Computed values

Formula  Space group  Method  Result
YZrAs2  R-3m, #166  DFT-r2SCAN  heat of formation -1.55 eV per atom
SrAu4Zn2  I4/mmm, #139  DFT-r2SCAN  ρλ figure of merit along the worst transport axis 17.3 ×10⁻¹⁶ Ω m²
Pd8CuSi2  Immm, #71  DFT-r2SCAN  reflectivity at 450 nm 56 %; reflectivity at 550 nm 60 %; reflectivity at 633 nm 64 %; reflectivity at 650 nm 64 %
YCoP  I4_1md, #109  DFT-r2SCAN  Y 4d PDOS per atom integrated over occupied states 2.2; band center ε_4d − E_F of occupied Y states -2.84 eV; Co 3d PDOS per atom integrated over occupied states 8.0; band center ε_3d − E_F of occupied Co states -1.69 eV; P 3p PDOS per atom integrated over occupied states 3.9; band center ε_3p − E_F of occupied P states -4.11 eV